Ga2AlAsTe3 [Cm] by r2SCAN => formation energy -0.44 eV/atom